Formula & Symmetry & System & Method & Remark & Result \\
\hline
BeTe & F$\bar{4}$3m, no. 216 & pure shear stress on the (111) plane in the [1$\bar{1}$0] direction & DFT-r2SCAN & - & stored elastic energy under 21% shear deformation 102.8 meV per atom; stored elastic energy under 24.5% shear deformation 135.8 meV per atom; stored elastic energy under 28% shear deformation 171.6 meV per atom; stored elastic energy under 31.5% shear deformation 209.6 meV per atom; stored elastic energy under 35% shear deformation 248.9 meV per atom; stored elastic energy under 37.2% shear deformation 273.2 meV per atom \\
sphalerite-type AlN with B and Gd occupying 12.5% and 12.5% of the cation sublattice, respectively & - & fully relaxed, single Al$_{36}$B$_{6}$Gd$_{6}$N$_{48}$ SQS & r2SCAN+rVV10 & - & N effective coordination number 2.9; average length of bonds to N 1.792 angstrom \\
interstitial H in amorphous Ga-Sn oxide (Ga:Sn = 1:1) & - & charge +1, as a hydroxyl whose O is bonded to Ga at 2.04 Å, Ga at 2.16 Å, Sn at 2.25 Å, with the next O 1.75 Å from H & DFT-r2SCAN & a learned potential made the glass; this method's wavenumbers just missed their lab check & O-H stretching vibration wavenumber without anharmonic correction 3214 cm⁻¹; O–H bond length 0.993 angstrom; Bader charge of H 0.63 e \\
Ge(110):H with one H on every top-layer Ge atom, plus 8.8 adsorbed H per nm² & - & removal of one surface atom as GeH3(g), 1.36 nm² surface cell & r2SCAN+rVV10 & not checked against measurements; a rebuilt layer, which a real surface needn't reach; an upper bound & removal energy of the most easily removed site found, with surface species providing any ligands 2.61 eV \\